DFT results

Task: estimate the HSE06 result for Sc2Cu2Al2InSn (Cmmm).
Answer: enthalpy of formation -0.36 eV/atom

Task: estimate the PBEsol result for SnTe2 (I4/mcm).
Answer: average volume per atom 30.5 Å3/atom

Task: estimate the r2SCAN result for GaWP (No. 5) (biaxial ε∥ = +1.5%, (001) plane).
Answer: computed Eg 0.00 eV

Q: What does OFR2 give for Mg3La3Pt2Pd (P-62m) (remark: doubtful: it includes the strain energy of another functional's geometry)?
A: The enthalpy of formation is -0.83 eV/atom.

Q: What does r²SCAN+rVV10 give for BiCoLa₄Sb (No. 38) (-1.5% axial strain in the [100] direction)?
A: The average volume per atom is 29.5 Å3/atom.

Q: What does r²SCAN+rVV10 give for IrCo2Cu2Al (Imm2) (remark: doubtful: the average over energy may be far from the value at the Fermi level itself, and can even change the other way)?
A: The electronic DOS in a window of about ±0.2 eV centered on the Fermi energy is 0.701 states/eV per atom.

Q: What does MS-B86bl give for AlFeMn₆O₂ (No. 225)?
A: The electronic DOS in a window of about ±0.2 eV centered on the Fermi energy is 0.395 states/eV per atom, the spin polarization near the Fermi level is -42.08 % and the highest spin moment of any atom is 3.149 Bohr magnetons.

Task: estimate the r²SCAN+D3(BJ) result for ordered Sc₂S₀.₅Se₀.₅Te₂ (No. 8).
Answer: ρ 4.839 g/cm^3, mean nearest-neighbour (NN) spacing 2.742 Å, lattice parameter a 19.80 Å, cell parameter along the b axis 4.019 Å, cell length c 6.958 Å and conventional-cell β 96.75 deg

Q: What does PBEsol give for Pd₈Mn (No. 139) (nonmagnetic calculation)?
A: The lattice parameter a is 8.164 Å, the cell length c is 3.814 Å, the ρ is 11.84 g/cm^3 and the mean nearest-neighbour (NN) spacing is 2.663 Å.

Q: What does HSE06 give for Al₃CuRu (No. 107) (remark: doubtful: it includes the strain energy of another functional's geometry)?
A: The enthalpy of formation is -0.54 eV/atom.

Task: estimate the PBEsol result for Sn₄PbSe₅ (No. 12) (biaxial ε∥ = +1.2%, (001) plane).
Answer: E_strained − E_unstrained 2.409 meV/atom and average in-plane stress (σxx + σyy)/2 (tensile > 0) 1.212 GPa

Task: estimate the r2SCAN result for InCdCsP₂ (No. 12).
Answer: average electron effective mass 0.18 m_e